Simulation summary

When AgCuIn [I4mm, tetragonal] (-4.5% biaxial strain in the (100) plane) is calculated with r²SCAN+SOC, the V/N is 16.7 Å³/atom.